## gaseous ZrCl4(AsH3)⁻, doublet, anion of: (arsine)tetrachlorozirconium
ωB97X-D3(BJ) results
maximum Hirshfeld net spin (α − β) at any one chlorine centre: 0.07
Hirshfeld spin population on the arsine ligand: 0.07

## RuSi [Pm-3m], interstitial H
r²SCAN results
ΔV_rel, 216-site supercell: 5.1 Å^3
nearest defect atom–Ru distance: 1.67 angstrom
Q_Bader(H), defect atom: -0.44 e

## HF on α-cristobalite SiO2(101) with 4.9 OCH3/nm², coverage 0.61 per nm², intact
r2SCAN+rVV10 results
E_def(surface): 0.06 eV
adsorbate contribution to the deformation energy: 0.04 eV
interaction energy between the deformed adsorbate and the deformed surface: -0.66 eV
E_ads,nl (nonlocal dispersion part of the adsorption energy): -0.07 eV
zero-point energy change upon adsorption (ΔZPE): 0.08 eV
highest-frequency harmonic mode of the adsorbate: 3385 1/cm

## the reaction RuO3* → RuO2* + O* on Ru(0001) precovered with 3.9 C per nm², 1.02 nm² cell
optB88-vdW//rev-vdW-DF2 results
remark: this method puts whole depositions too far uphill; the layer rearranges into a higher form than its reference, and a lower one may exist; an adsorbed state may be short-lived; the search may have missed a lower arrangement of the layer
energy of reaction with all species adsorbed separately: -0.67 eV

## monoclinic (P21/c) HfO2 with N on 3.12% of the anion sites and compensating vacancies on 1.56% of the O sites, clamped to the polar phase's (111) plane at -2% biaxial strain, in its own lowest orientation, Hf32O61N2 cell
GGA-PBEsol results
remark: not checked against measurements; the monoclinic phase is strongly distorted
shortest lattice parameter of the pseudocubic cell: 5.029 angstrom
intermediate pseudocubic lattice parameter: 5.136 angstrom
length of the longest pseudocubic cell edge: 5.328 angstrom

## Al3N4Y [Cm], tungsten incorporated on the aluminum sublattice (W(Al)), an ordered alloy, on the 2a site with 4 N neighbours at a mean 1.96 Å
HSE results
full width at half maximum of the emission band at 300 K for electron capture at charge +3: 0.64 eV

## the reaction CH3C(C)CH2* → CH2CC* + CH3* on Al-terminated RuAl(100)
rev-vdW-DF2 results
remark: not checked against measurements
energy of reaction with all species adsorbed separately: 0.30 eV

## (Ga + V)-doped rutile TiO2 (8-f.u. cell, Ti sites substituted with 1 Ga and 1 V), lowest arrangement found, stress-free, space group P1, the ideal rutile cell's axes a ≤ b, single domain at 0 K and fixed strain
LDA results
remark: the same calculation in r2SCAN+rVV10 missed its lab check; the cell is polar, so this may be a frozen ferroelectric's response; undoped rutile TiO2 comes out much too soft
average total (electronic + ionic) dielectric constant: 66.1
static κ along the a axis: 60.8
static permittivity εb: 66.1
static relative permittivity along the c axis: 71.3